With r2SCAN+U, we obtain for La2NpO6 in C2/m, No. 12 a mean atomic volume of 14.4 A^3/atom.